formula & space group & case & method & remark & surface energy [J/m²] \\
\hline
CaFeIrP$_{2}$ (calcium iron iridium phosphide) & #119 & (100)-oriented surface, 5.8 Å film & PET-OMat-S (machine-learned potential) & doubtful: the cells may differ in a second way, such as a distortion that only some of them made, so their differences needn't come from the stated change & 1.27 \\